Compound & Symmetry & System & Method & Result \\
\hline
CdHgSTe & Cm & Ga substituting for Cd, under +1.5% of biaxial strain in the (11-20) plane (on the ordered crystal's own axes), 25% Ga & TPSS & calculated electronic gap between occupied and empty levels 0.000 eV \\
GaSb (gallium antimonide) & R$\bar{3}$m, No. 166 & V$_{Sb}$ (q = 0), supercell of 28 atoms & optPBE-vdW & calculated electronic gap between occupied and empty levels 0.000 eV \\
La$_{5}$Sb$_{8}$Y$_{3}$ & R$\bar{3}$m, No. 166 & Y$_{La}$ (q = 0) (site 1 of 3), supercell of 32 atoms & HSE12s & calculated electronic gap between occupied and empty levels 0.000 eV \\
PbSe$_{2}$Sr & P4/mmm, No. 123 & In$_{Pb}$, 1/8 substitution & hybrid DFT (HSE06) & calculated electronic gap between occupied and empty levels 0.000 eV \\
MgHg2ZnTe4 & P3m1 & Ag substituting for Zn, 1 in 4 & DFT (PBEsol) & calculated electronic gap between occupied and empty levels 0.000 eV; calculated widest DOS gap near the Fermi level E$_{F}$ 0.204 eV \\
HInK & R$\bar{3}$m, No. 166 & - & hybrid DFT (HSE06) & calculated electronic gap between occupied and empty levels 0.000 eV \\
N$_{3}$Sc$_{2}$Y & Pmmn, No. 59 & Hf$_{Sc}$ (site 1 of 2), 1/8 substitution & DFT (PBEsol) & calculated electronic gap between occupied and empty levels 0.000 eV \\
Ge$_{5}$Si$_{2}$Sn & P3m1, No. 156 & As$_{Si}$ (site 4 of 4), 1/12 substitution & DFT (r2SCAN) & calculated electronic gap between occupied and empty levels 0.000 eV \\
ZnC$_{4}$H$_{2}$O$_{4}$ & C2/c, No. 15 & P$_{C}$ (next to 1 H), 1/16 substitution & hybrid DFT (HSE06) & calculated electronic gap between occupied and empty levels 2.157 eV; total magnetization of the cell 1 μ_B; largest atomic spin magnetic moment 0.155 μ_B \\
AlAs$_{4}$GaIn$_{2}$ & P$\bar{4}$m2, No. 115 & V$_{In}$ (q = 0), supercell of 32 atoms & hybrid DFT (HSE06) & calculated electronic gap between occupied and empty levels 0.000 eV \\
AsP$_{3}$ & Cm, No. 8 & - & optB88-vdW & calculated electronic gap between occupied and empty levels 0.000 eV \\
Al$_{3}$B$_{2}$P$_{5}$ & R3m, No. 160 & B$_{i}$ (q = 0), supercell of 30 atoms & RS-DDH & calculated electronic gap between occupied and empty levels 0.000 eV \\